We ran PBEsol ΔSCF on r2SCAN geometries on a potassium–fluorine defect pair (K_Sn–F_O) in tetragonal SnO (charge 0, atom: K with 1 F at 2.53 Å and 3 O at 2.59 to 2.64 Å, part of the defect) (remark: such values missed their lab check, which had only other elements) and found that its K 2p XPS chemical shift vs. K on the Sn site (q = -1) is 0.30 eV.